DFT results

Q: What does GGA-PBEsol give for F interstitial at the coincidence-site interface between Si-terminated CoSi2(111) and N-terminated WC-type TaN(0001) (Γ = 1/0.86 atoms/nm², 7:12 interface supercell, twisted by 10.9°, TaN lattice strained -2.2% and -2.2%) (remark: not checked against measurements; an idealized interface, with no sites tried inside the TaN; a lower structure may exist; the clean interface may be only metastable)?
A: The segregation energy from its most stable form, which pushes one Co off its site into an interstice, in bulk CoSi2 (negative if bound) (most stable site) is -1.67 eV.